Relaxed structures from a DFT study of these cases:
- bulk polar (Pca21) Hf0.5Zr0.5O2; ordered alloy, stress-free
- bulk fcc Ir; stress-free
- a shorted capacitor of polar (Pca21) Hf0.5Zr0.5O2 (111) between Ir(111) electrodes; 6 cation planes thick, ordered alloy, fcc Ir strained to fit the film, abrupt single-domain model

They can include metastable forms, forms that only their symmetry keeps from distorting, and reference structures, such as a clean host or a free molecule. Many lattices were held, and may come from another functional. Learned potentials proposed many of the starting structures, and made any amorphous part.

A periodic stack of film and electrode (12 Hf, 35 Ir, 47 O and 12 Zr atoms), relaxed in r2SCAN+rVV10 with its third lattice vector free:
106
Lattice="-3.4862 6.227 0 -7.2698 0 0 -3.2477 -1.636 29.1255" pbc="T T T"
Hf -8.98 3.217 0.176
O -3.459 1.988 0.509
O -9.085 5.306 0.912
O -6.999 3.039 0.978
O -0.681 0.393 1.641
O -4.613 3.735 1.905
O -3.363 -0.038 2.047
O -9.161 3.188 2.294
O -5.498 1.147 2.747
Hf -3.568 2.005 2.727
Zr -7.3 2.078 2.848
Zr -8.691 5.244 2.967
Hf -5.185 5.329 3.047
O -6.947 4.092 3.498
O -1.778 1.176 3.779
O -10.521 5.103 3.856
O -4.124 2.514 4.615
O -8.098 5.824 4.941
O -6.854 2.096 5.045
O -5.371 5.309 5.192
O -8.986 3.278 5.656
Hf -7.033 4.121 5.701
Zr -3.526 4.197 5.804
Zr -8.697 1.146 5.887
Hf -5.183 1.232 5.994
O -6.966 -0.017 6.426
O -5.248 3.316 6.741
O -3.237 0.997 6.81
O -7.606 4.621 7.586
O -8.102 1.721 7.873
O -10.331 4.217 7.991
O -5.372 1.202 8.129
Hf -7.039 0.02 8.64
O -5.199 5.393 8.608
Zr -3.525 0.088 8.75
Zr -4.908 3.271 8.85
Hf -8.666 3.35 8.944
O -3.182 2.101 9.378
O -8.741 5.442 9.697
O -6.719 3.114 9.764
O -7.612 0.518 10.523
O -4.31 3.838 10.838
O -3.066 0.092 10.925
O -8.856 3.325 11.077
O -5.198 1.292 11.579
Hf -3.248 2.121 11.582
Zr -7.028 2.201 11.697
Zr -8.396 5.381 11.795
Hf -4.884 5.472 11.906
O -6.65 4.216 12.355
O -8.765 1.323 12.622
O -10.201 5.279 12.719
O -3.759 2.587 13.499
O -4.193 -0.192 13.746
O -6.638 2.184 13.855
O -8.852 -0.737 14.049
O -8.698 3.471 14.372
Hf -6.824 4.282 14.557
Zr -8.361 1.277 14.732
Zr -10.552 4.314 14.677
Hf -4.912 1.364 14.779
O -6.562 0.15 15.211
O -5.106 3.402 15.357
Ir -3.375 1.411 17.152
Ir -6.068 0.482 17.275
Ir -8.089 2.308 17.328
Ir -7.478 4.957 17.289
Ir -8.675 -0.345 17.359
Ir -5.413 3.212 17.361
Ir -10.08 4.068 17.393
Ir -7.108 -0.665 19.528
Ir -4.476 0.243 19.47
Ir -9.12 1.128 19.548
Ir -6.503 1.997 19.478
Ir -11.168 2.88 19.526
Ir -5.952 4.669 19.527
Ir -8.529 3.809 19.555
Ir -5.532 -0.931 21.735
Ir -10.201 -0.052 21.734
Ir -7.568 0.848 21.741
Ir -4.959 1.734 21.736
Ir -9.604 2.615 21.748
Ir -6.997 3.504 21.743
Ir -11.639 4.398 21.728
Ir -8.635 -0.332 23.88
Ir -4.012 -1.232 23.97
Ir -6.019 0.564 23.977
Ir -10.694 1.43 23.964
Ir -8.045 2.341 23.971
Ir -5.445 3.213 23.955
Ir -10.095 4.11 23.965
Ir -7.112 -0.623 26.113
Ir -9.088 1.142 26.09
Ir -11.157 2.927 26.092
Ir -13.172 4.745 26.061
Ir -4.454 0.233 26.162
Ir -6.529 2.064 26.193
Ir -8.574 3.814 26.211
O -11.156 2.834 28.069
O -4.34 -0.004 28.216
O -6.58 2.489 28.307
O -8.758 3.691 28.57
O -8.912 -0.483 28.656
Hf -6.805 4.533 28.9
Zr -8.458 1.509 29.042
Zr -10.657 4.572 29.051
